- gaseous Re(Me)4O, from the C2/c structure with 2 formula units per primitive unit cell: rev-vdW-DF2 permanent electric dipole moment (μ) 2.11 D, average Re-O bond distance 1.708 Å, average Re-C bond distance 2.124 Å
- gaseous RuBrF4: ωB97X-D3(BJ) net dipole moment 1.57 D
- gaseous VH(OEt)3, name: triethoxohydridovanadium: ωB97M-V without VV10//ωB97X-D3(BJ) net dipole moment 1.32 D
- gaseous Lu(phen)(acac)3, derived from a hypothetical crystal (space group P21/c, 4 formula units per primitive cell) with the packing of the Er analogue: rev-vdW-DF2 permanent electric dipole moment (μ) 6.02 D, average Lu-O bond distance 2.254 Å, average Lu-N bond distance 2.525 Å